| compound | system | functional | remark | log10 of the probability of reaction per impinging gas molecule at 300 °C, provided the layer does not block it |
|---|---|---|---|---|
| the reaction Ir(C2H4)2(acac)* → Ir(C2H4)2* + acac* on Ir(111) precovered with 5.6 NH per nm² | 1.61 nm² cell, acac: acetylacetonate | harmonic transition-state theory on RPBE//rev-vdW-DF2 | the layer has a lower arrangement that the search missed; the search may have missed a lower arrangement of the layer; may be too fast, as any rise to the separated fragments isn't counted | -26.4 |
| reaction Ru(C2H5)Cp(CO)2* → Ru(C2H5)Cp(CO)* + CO* on Ru(0001) precovered with 5.0 C2H5 per nm² | 1.59 nm² cell | harmonic transition-state theory on optB88-vdW//rev-vdW-DF2 | the same calculation in rev-vdW-DF2 missed its lab check on clean surfaces' barriers; the layer rearranges into a higher form than its reference, and a lower one may exist; the search may have missed a lower arrangement of the layer; any barrier to entering the layer is left out; may be too fast, as any rise to the separated fragments isn't counted | -2.3 |
| reaction Mo((CH3)3CN)2Cl2* → Mo(CH3C(CH2)(CH3)N)((CH3)3CN)Cl2* + H* on Mo(110) precovered with 3.4 C2H5 per nm² | 1.75 nm² cell | harmonic transition-state theory on RPBE//rev-vdW-DF2 | may be too fast, as any rise to the separated fragments isn't counted | -19.3 |
| the reaction Rh(MeCp)(chd)* → Rh(cyclo[C(CH2)CHCHCHCH])(chd)* + H* on Rh(111) precovered with 7.6 CO per nm² | 1.57 nm² cell, chd: 1,3-cyclohexadiene | harmonic transition-state theory on optB88-vdW//rev-vdW-DF2 | the same calculation in rev-vdW-DF2 missed its lab check on clean surfaces' barriers; any barrier to entering the layer is left out; may be too fast, as any rise to the separated fragments isn't counted | 0.0 |